BiTaBr2F6 (C2) was studied in r2SCAN+rVV10, where its volume per atom equals 18.5 Å3/atom.
Within r2SCAN meta-GGA, ThRhH$_{6}$ (#216) is found to have a ρ$_{calc}$ of 6.65 g/cc, a decomposition energy (negative if stable) of 11 meV/atom, a cohesive energy of the solid of 3.58 eV per atom and a density of states at the Fermi level of 0.18 per eV per atom.
LiH$_{2}$SeI (#51) was studied in r2SCAN+rVV10, where its theoretical energy band gap equals 3.63 eV.
Within r2SCAN+rVV10, magnesium phosphide (Mg$_{3}$P$_{2}$) (#167) (remark: without LO-TO splitting) is found to have a highest-frequency Γ mode without LO–TO splitting of 359 1/cm.
Th2PON (Amm2) was studied in r2SCAN meta-GGA, where its electron effective mass equals 0.52 m_0.
Within r2SCAN meta-GGA, NaSrYWO$_{6}$ (#216) is found to have a formation energy of -2.90 eV per atom.
Within DD-r2SCANH with spin-orbit coupling, CaSbS$_{2}$Br (#62) is found to have a theoretical energy band gap of 2.50 eV.
KSrPd$_{2}$H$_{4}$ (#123) was studied in r2SCAN meta-GGA, where its formation energy equals -0.45 eV per atom.